{"formula": "Ni substituting for Al at the Σ5 (310)[001] symmetric tilt grain boundary in NiAl with the CsCl structure", "case": "antisite areal density 1/0.78 nm⁻²", "xc": "PBEsol", "remark": "not checked against measurements", "minimum segregation energy over all sites, relative to a substitutional site in bulk NiAl (negative if bound) [eV]": -0.60}
{"formula": "amorphous indium gallium oxide with an atomic In:Ga ratio of 1:1", "case": "O atom (bonded to 2 In and 2 Ga; 3.17 Å from the defect) at an O vacancy (charge 0; the missing O was bonded to 3 In and 1 Ga; nearest metals Ga at 1.8 Å, In at 1.8 Å, In at 2.2 Å, In at 2.5 Å and Ga at 3.3 Å)", "xc": "LAK on r2SCAN geometries", "remark": "such values missed their lab check; a learned potential made the glass", "¹⁷O QCC (C_Q) [MHz]": -1.91}
{"formula": "AlClI₂(a) → AlI₂(a) + Cl(a) on CoAl(110)-Al/Co", "xc": "optB88-vdW//rev-vdW-DF2", "remark": "the same calculation in rev-vdW-DF2 missed its lab check", "energy of the activated complex relative to the reactant in the gas phase [eV]": -2.38}
{"formula": "orthorhombic RhSi", "sg": "Pnma", "case": "Nᵢ", "xc": "PBEsol", "remark": "not checked against measurements", "defect formation energy relative to the lowest-energy N site at the Rh-rich limit where a native defect becomes spontaneous [eV]": 0.44, "defect formation energy relative to the lowest-energy N site at the Si-rich limit where a native defect becomes spontaneous [eV]": 1.44, "formation energy above that of the most favorable N site, for chemical potentials at the middle of their allowed range [eV]": 0.00}
{"formula": "4H-SiC", "case": "N_{C}–V_{Si}, 4H polytype, charge -1, spin 1, on the hexagonal site of C and the quasi-cubic site of Si, about Cs symmetry, nucleus: Si with 4 C at 1.82 to 1.90 Å, 1.82 Å from the atom with the most spin, mean of 2 alike, the lower in isotropic coupling's size of 2 such", "xc": "HSE06", "remark": "the isotropic part lacks core polarization", "²⁹Si A-tensor principal component of least magnitude [MHz]": 13.6, "²⁹Si principal hyperfine coupling constant (intermediate in magnitude) [MHz]": 13.8, "²⁹Si principal hyperfine coupling constant of largest magnitude [MHz]": 14.1}
{"formula": "gas-phase ion-pair formation e⁻ + 1-C4H8 → CH2CHCH2CH2⁺ (rearranged) + H⁻ + e⁻", "case": "parent molecule: 1-butene", "xc": "ωB97M-V//ωB97X-D3(BJ)", "remark": "not checked against measurements", "Eth (thermochemical, 0 K) [eV]": 10.10}
{"formula": "Ru(0001) (clean surface)", "case": "tricarbonyl(2,3-dimethylbutadiene)ruthenium adsorbed on a full inhibitor layer of 3-hexyne (bound by hexyne → C6H9* + ½ H2; 3.2 per nm²), less one molecule per cell,, simulation cell cross-section 1.57 nm²", "xc": "r2SCAN+rVV10", "remark": "the adsorbed precursor has a lower state, perhaps behind a barrier", "d_min(H_molecule–H_inhibitor) [Å]": 2.18, "precursor Ru height above the top non-hydrogen atom of the undisturbed layer [Å]": 3.2, "net charge of the adsorbed molecule by Bader charge analysis [e]": -0.02}
{"formula": "orthorhombic SrNiGe₂", "sg": "Cmcm", "case": "relaxed using the r2SCAN functional, c the shortest axis and b the longest", "xc": "r2SCAN with spin–orbit coupling + Boltzmann transport with a constant relaxation time", "remark": "the same calculation in r2SCAN missed its lab check on Hall coefficients for a constant mean free path; a component's sign depends on the scattering that is assumed; so anisotropic that a polycrystal's value can lie far from the mean", "weak-field ordinary Hall coefficient at 295 K with the magnetic field along the a axis [×10⁻¹⁰ m³/C]": 3.36, "ordinary Hall effect (OHE) coefficient in a weak b-axis magnetic field at 295 K (negative for electrons) [×10⁻¹⁰ m³/C]": 0.400, "normal Hall coefficient at 295 K in a weak magnetic field parallel to c (negative for n-type conduction) [×10⁻¹⁰ m³/C]": 0.451, "direction-averaged initial slope dρ_H/dB of the ordinary Hall resistivity at 295 K (negative if electron-like) [×10⁻¹⁰ m³/C]": 1.40}
{"formula": "unimolecular gas-phase decomposition of Fe(CO)₄(OH₂) to Fe(CO)₃(OH₂) + CO", "xc": "B2GP-PLYP-D3(BJ)//ωB97X-D3(BJ)", "remark": "not checked against measurements; the double hybrid and the other functionals disagree; spin-contaminated", "ΔE_diss(0 K) [eV]": 2.88}
{"formula": "amorphous In-Ga-Zn oxide (In:Ga:Zn = 2:2:1)", "case": "O atom (bonded to 2 In and 2 Zn; 3.57 Å from the defect) at interstitial H (charge +1; as a hydroxyl; nearest metals In at 2.5 Å, In at 2.7 Å, In at 2.7 Å, In at 2.7 Å and Zn at 2.7 Å)", "xc": "r2SCAN", "remark": "such values missed their lab check; a learned potential made the glass; includes a lasting rearrangement of the glass", "¹⁷O QCC (C_Q) [MHz]": 2.75, "quadrupole asymmetry parameter η": 0.54}
{"formula": "gas-phase negative ion formation via e⁻ + GaFBr → GaBr + F⁻", "xc": "ωB97M-V//ωB97X-D3(BJ)", "remark": "not checked against measurements", "Eth (thermochemical, 0 K) [eV]": -0.25}
{"formula": "elementary step Ti(C₂H₅)F₃* → TiF₃* + C₂H₅* on Al-terminated γ-phase TiAl(110)", "xc": "harmonic transition-state theory on RPBE//rev-vdW-DF2", "base-10 logarithm of the forward reaction rate constant in s⁻¹ at 200 °C": 3.9, "base-10 logarithm of the forward reaction rate constant in s⁻¹ at 300 °C": 5.6, "base-10 logarithm of the forward reaction rate constant in s⁻¹ at 400 °C": 6.9}
{"formula": "an isolated pair of neutral Cl and Te atoms", "case": "lowest electronic state found, relative to the separate atoms", "xc": "scalar-relativistic r2SCAN", "remark": "not checked against measurements", "interatomic potential at 0.25 Å [eV]": 9223.5, "interatomic potential at 0.3 Å [eV]": 6154.3, "interatomic potential at 0.35 Å [eV]": 4168.8, "interatomic potential at 0.4 Å [eV]": 2927.3, "interatomic potential at 0.45 Å [eV]": 2128.4, "interatomic potential at 0.5 Å [eV]": 1595.1}
{"formula": "In-Ga-Zn oxide (amorphous, 2:1:2 metal atomic ratio)", "case": "Zn atom (bonded to 4 O; 3.12 Å from the defect) at interstitial H (charge -1; as a hydroxyl; nearest metals Ga at 2.5 Å, Ga at 2.6 Å, Zn at 2.7 Å, Zn at 2.7 Å and Zn at 3.0 Å)", "xc": "r2SCAN", "remark": "not checked against measurements; a learned potential made the glass; it may ionize in a larger cell; metals trap two of the electrons, and in HSE06 such forms are almost never as stable as charge +1; includes a lasting rearrangement of the glass; without the cell's charged background, about 0.2 eV higher per unit of positive charge; with the core hole its sign may differ", "ΔEB(Zn 1s, initial state) with respect to the pristine-film Zn average [eV]": 0.02, "initial-state ΔBE(Zn 1s) vs. the same atom without the defect [eV]": 0.06}
{"formula": "the gas-phase dissociative ionization e⁻ + YHCl2 → YCl2 + H⁺ + 2 e⁻", "xc": "PBE0-D3(BJ)//ωB97X-D3(BJ)", "remark": "not checked against measurements", "Eth (thermochemical, 0 K) [eV]": 16.50}
{"formula": "H in-diffusion at Mo(321) (stepped surface)", "case": "initial state: most stable subsurface site down to 2.15 Å, final state: most stable site 2.15–4.3 Å deep, moving atom: the most weakly adsorbed of 8 H per cell (14.4 nm⁻²), others remain adsorbed", "xc": "r2SCAN+rVV10 on rescaled rev-vdW-DF2 geometries", "remark": "not checked against measurements", "overall barrier height excluding zero-point energy [eV]": 0.50}
{"formula": "amorphous InGaZnO4 (cooled at 270 K/ps)", "case": "Zn atom (bonded to 4 O; 2.63 Å from the defect) at an O vacancy holding one H (charge +1; as H on metal; the missing O was bonded to 1 In, 1 Ga and 2 Zn; nearest metals Ga at 1.9 Å, Zn at 2.0 Å, In at 2.1 Å, Zn at 2.6 Å and Ga at 3.5 Å)", "xc": "HSE06 on r2SCAN geometries", "remark": "such values missed their lab check; a learned potential made the glass", "⁶⁷Zn NQCC (C_Q) [MHz]": 29.5}
{"formula": "gaseous Mo(iPrCp)H⁻", "case": "sextet, anion of: hydrido(isopropylcyclopentadienyl)molybdenum", "xc": "ωB97X-D3(BJ)", "remark": "a ground state's spin is unsure", "stockholder (Hirshfeld) charge on Mo [e]": -0.15, "Hirshfeld charge on the isopropylcyclopentadienyl ligand [e]": -0.57, "Hirshfeld atomic charge of the terminal H on the Mo centre [e]": -0.27, "net Hirshfeld spin population at the Mo site": 4.52, "Hirshfeld spin population on the isopropylcyclopentadienyl ligand": 0.42, "net Hirshfeld spin population at the lone H ligand of the central Mo": 0.06}
{"formula": "gas-phase silyl group transfer between RuCl₂(CO)₃ and SiH₄ producing Ru(SiH₃)Cl(CO)₃ and HCl", "xc": "PW6B95-D3(BJ)//ωB97X-D3(BJ)", "remark": "not checked against measurements", "heat of reaction ΔH at 298 K [kJ/mol]": -34.3}
{"formula": "an O vacancy near the interface of GeO2 on Ge(001)", "case": "0.1 Å into the amorphous GeO2 from interface 2, at a site bonded to 2 Ge", "xc": "HISS", "remark": "one site in one model; one charge is only metastable; the same calculation in HSE06 missed its lab check", "ε(0/-1) − E_VBM, Ge [eV]": 2.29, "ε(0/-2) − E_VBM, Ge [eV]": 1.63, "ε(-1/-2) − E_VBM, Ge [eV]": 0.97}
{"formula": "hydroxylated monoclinic HfO2(-111), with 2.3 terminal OH and 2.3 bridging OH per nm²", "case": "N atom (in C6H18N3Zr; bonded to 2 C and Zr, and to Hf of the surface; one of 2 alike) of the adsorbed product of the step O-H* + Zr(NMe2)4 → O-Zr(NMe2)3* + HNMe2, coverage 0.76 per nm²", "xc": "HSE06 ΔSCF on r2SCAN+rVV10 geometries", "remark": "its lab check passed, but had no case like this; the product may have lower forms", "N 1s core ionization energy (relative to the vacuum level of the surface with no adsorbate, calibrated using one experimental peak) [eV]": 403.13}
{"formula": "the gas-phase dissociative ionization e⁻ + MoF5(NHMe) → MoF4(NHMe)⁺ + F + 2 e⁻", "xc": "B2GP-PLYP-D3(BJ)//ωB97X-D3(BJ)", "remark": "not checked against measurements", "Eth (thermochemical, 0 K) [eV]": 12.36}
{"formula": "3-layer stack of GaSe in AbbA CaaC AbbA stacking", "case": "stacking written from the bottom layer up, anion sites capitalized", "xc": "r2SCAN+rVV10", "remark": "not checked against measurements", "change in average atomic-site electrostatic potential from layer 1 to layer 2 (numbered from the bottom up) [mV]": 25.5, "Δne transferred upwards from layer 1 to layer 2 [×10¹² cm⁻²]": -0.73, "change in average atomic-site electrostatic potential from layer 2 to layer 3 (numbered from the bottom up) [mV]": -25.5, "Δne transferred upwards from layer 2 to layer 3 [×10¹² cm⁻²]": 0.73}
{"formula": "gaseous MoSF4", "case": "name: tetrafluorosulfidomolybdenum", "xc": "ωB97M-V without VV10//ωB97X-D3(BJ)", "permanent dipole moment [D]": 1.90}